gas-phase reaction MoF3(OH)2 → MoF3(OH) + OH
functional: ωB97M(2)//PBE0-D3(BJ)
remark: not checked against measurements
BDE at 298 K: 348.1 kJ mol⁻¹

gas-phase reaction Mo(NEt2)6 → Mo(NEt2)5 + NEt2
functional: ωB97M-V//PBE0-D3(BJ)
remark: not checked against measurements; a species has a lower, rearranged form
BDE at 298 K: 84.4 kJ mol⁻¹
Gibbs free energy change of the reaction at 298 K and 1 bar: 9 kJ mol⁻¹
Gibbs free energy change of the reaction at 500 K and 1 bar: -41 kJ mol⁻¹
Gibbs free energy change of the reaction at 700 K and 1 bar: -90 kJ mol⁻¹

gas-phase reaction RhBr2 → RhBr + Br
functional: r2SCAN-D4//PBE0-D3(BJ)
remark: not checked against measurements; spin-orbit coupling is treated only roughly; the program warned about an electronic state
BDE at 298 K: 283.8 kJ mol⁻¹

gas-phase reaction AlCl2(SH) → AlCl2 + SH
functional: ωB97M-V//PBE0-D3(BJ)
remark: not checked against measurements
BDE at 298 K: 395.9 kJ mol⁻¹
Gibbs free energy change of the reaction at 298 K and 1 bar: 352 kJ mol⁻¹
Gibbs free energy change of the reaction at 500 K and 1 bar: 322 kJ mol⁻¹
Gibbs free energy change of the reaction at 700 K and 1 bar: 293 kJ mol⁻¹

the gas-phase reaction Sn(guan)2 → Sn(guan) + guan, guan: N,N'-diisopropyl-2-dimethylamidoguanidinato
functional: r2SCAN-D4//PBE0-D3(BJ)
remark: not checked against measurements
BDE at 298 K: 271.7 kJ mol⁻¹

gas-phase reaction BiMe2(hmds) → BiMe2 + hmds, hmds: bis(trimethylsilyl)amido
functional: PBE0-D3(BJ)
remark: not checked against measurements
BDE at 298 K: 244.6 kJ mol⁻¹
reaction entropy at a temperature of 298 K and a pressure of 1 bar: 217 J/(mol K)

the gas-phase reaction ZnCl2(AsH3) → ZnCl2 + AsH3
functional: ωB97M-V//PBE0-D3(BJ)
remark: not checked against measurements
BDE at 298 K: 26.1 kJ mol⁻¹
Gibbs free energy change of the reaction at 298 K and 1 bar: -3 kJ mol⁻¹
Gibbs free energy change of the reaction at 500 K and 1 bar: -24 kJ mol⁻¹
Gibbs free energy change of the reaction at 700 K and 1 bar: -46 kJ mol⁻¹

gas-phase reaction CoCp(CO)(PF3) → CoCp(PF3) + CO
functional: PBE0-D3(BJ)
remark: this method missed its lab check
BDE at 298 K: 142.8 kJ mol⁻¹
reaction entropy at a temperature of 298 K and a pressure of 1 bar: 172 J/(mol K)

the gas-phase reaction Cr(tfac)3 → Cr(tfac)2 + tfac, tfac: trifluoroacetylacetonato
functional: ωB97M-V//PBE0-D3(BJ)
remark: not checked against measurements
BDE at 298 K: 322.1 kJ mol⁻¹
Gibbs free energy change of the reaction at 298 K and 1 bar: 255 kJ mol⁻¹
Gibbs free energy change of the reaction at 500 K and 1 bar: 208 kJ mol⁻¹
Gibbs free energy change of the reaction at 700 K and 1 bar: 162 kJ mol⁻¹

gas-phase reaction SiMe3(OiPr) → SiMe2(OiPr) + Me
functional: ωB97M-V//PBE0-D3(BJ)
BDE at 298 K: 399.2 kJ mol⁻¹
Gibbs free energy change of the reaction at 298 K and 1 bar: 349 kJ mol⁻¹
Gibbs free energy change of the reaction at 500 K and 1 bar: 314 kJ mol⁻¹
Gibbs free energy change of the reaction at 700 K and 1 bar: 280 kJ mol⁻¹

gas-phase reaction V(tBu)4 → V(tBu)3 + tBu
functional: ωB97M-V//PBE0-D3(BJ)
BDE at 298 K: 140.3 kJ mol⁻¹
Gibbs free energy change of the reaction at 298 K and 1 bar: 69 kJ mol⁻¹
Gibbs free energy change of the reaction at 500 K and 1 bar: 24 kJ mol⁻¹
Gibbs free energy change of the reaction at 700 K and 1 bar: -19 kJ mol⁻¹

gas-phase reaction Ti(OMe)3(OtBu) → Ti(OMe)3 + OtBu
functional: r2SCAN-D4//PBE0-D3(BJ)
remark: not checked against measurements
BDE at 298 K: 405.7 kJ mol⁻¹

gas-phase reaction SnH3(tBu) → SnH3 + tBu
functional: r2SCAN-D4//PBE0-D3(BJ)
BDE at 298 K: 213.0 kJ mol⁻¹

gas-phase reaction Ir(iPr-amd)(chd) → Ir(chd) + iPr-amd, chd: 1,3-cyclohexadiene, iPr-amd: N,N'-diisopropylacetamidinato
functional: ωB97M(2)//PBE0-D3(BJ)
remark: not checked against measurements
BDE at 298 K: 517.4 kJ mol⁻¹

gas-phase reaction CaI2 → CaI + I
functional: r2SCAN-D4//PBE0-D3(BJ)
remark: not checked against measurements
BDE at 298 K: 357.6 kJ mol⁻¹

gas-phase reaction ReBr3 → ReBr2 + Br
functional: ωB97M(2)//PBE0-D3(BJ)
BDE at 298 K: 263.2 kJ mol⁻¹